{"formula": "Zr2AlN MAX phase", "case": "(0001)-plane biaxial strain: +2%", "xc": "WC", "mean density of states in a window of roughly ±0.2 eV centred on E_F [states/eV per atom]": 0.395}
{"formula": "CoPdGe2", "sg": "Pmn21", "case": "+3% [100] uniaxial strain, lateral dimensions fixed", "xc": "rSCAN", "mean density of states in a window of roughly ±0.2 eV centred on E_F [states/eV per atom]": 0.311, "elastic strain energy [meV per atom]": 6.545, "longitudinal stress in uniaxial tension (+) or compression (−) [GPa]": 4.995}
{"formula": "TaNbC2", "sg": "Pmm2", "xc": "GGA-PBE", "mean density of states in a window of roughly ±0.2 eV centred on E_F [states/eV per atom]": 0.807, "Fermi velocity averaged over the Fermi surface [10⁵ m/s]": 3.516}
{"formula": "MnPTe3", "sg": "C2/m", "xc": "RPBE", "mean density of states in a window of roughly ±0.2 eV centred on E_F [states/eV per atom]": 0.630, "spin polarization P close to the Fermi level [%]": 12.26, "max. atomic spin moment m_s [μB]": 3.539}
{"formula": "PtAuNi2Si2", "sg": "P3m1", "case": "(0001)-plane biaxial strain: -0.5%", "xc": "DFT-LDA", "mean density of states in a window of roughly ±0.2 eV centred on E_F [states/eV per atom]": 0.372, "elastic strain energy [meV per atom]": 0.513, "average in-plane stress (tensile positive) [GPa]": -1.165}
{"formula": "IrCuAl", "sg": "Fmmm", "xc": "r²SCAN", "mean density of states in a window of roughly ±0.2 eV centred on E_F [states/eV per atom]": 0.397}
{"formula": "PtPdSi2", "sg": "P21/m", "case": "sheared by +0.75% between the [010] and [001] axes", "xc": "GGA-PBE", "mean density of states in a window of roughly ±0.2 eV centred on E_F [states/eV per atom]": 0.251, "elastic strain energy [meV per atom]": 0.218, "shear component of the stress tensor [GPa]": 0.606}
{"formula": "MoRu", "sg": "P-6m2", "case": "(0001)-plane biaxial strain: +1.6%", "xc": "DFT-LDA", "mean density of states in a window of roughly ±0.2 eV centred on E_F [states/eV per atom]": 0.985, "Fermi velocity averaged over the Fermi surface [10⁵ m/s]": 4.778, "elastic strain energy [meV per atom]": 13.58, "average in-plane stress (tensile positive) [GPa]": 8.915}